DFT results

B3LYP-D4/C-PCM with 12 explicit outer waters predicts that [CeO(H2O)6]²⁺ in aqueous solution (singlet complex with a pentagonal-bipyramidal structure) has a mean Ce=O distance of 1.838 Å, an average cerium–water bond length of 2.558 Å, a mean H-bond count with outer waters (solute as donor) of 11 and an avg. no. of H-bonds accepted from outer H₂O of 2.